First-principles data

Crystal; Case; Theory; Remark; Vertical level above valence band of amorphous InGaZnO4 (charge +1 to 0) [eV]; Relaxation energy after the vertical transition (charge +1 to 0) [eV]; Mass-weighted displacement ΔQ between the charge states (+1/0) [amu^½ Å]
O_i point defect near the interface of a-HfO₂ on a-InGaZnO₄; 3.8 Å into amorphous HfO₂ from interface 1, bonded to 3 Hf at charge +2 and to 1 Ga + 2 Hf + 1 In at charge -2; HSE06; "one site in one model; a metastable level; the defect moves or rebonds away from this site; this method missed its lab check; includes rebonding"; 2.55; 1.43; 15.0